IGZO [P2/m], Sb replacing Ga (Sb_Ga), Ga and Zn ordered in rows, charge +2, atom: Zn with 5 O at 1.93 to 2.46 Å, 3.3 Å from the defect by r²SCAN ΔSCF (remark: such values missed their lab check, which had only other elements) → ΔEB(Zn 2p) relative to the perfect crystal 1.01 eV, initial-state contribution to the Zn 2p core-level shift relative to the perfect crystal 1.04 eV, screening contribution to the Zn 2p binding-energy shift with respect to the pristine crystal -0.03 eV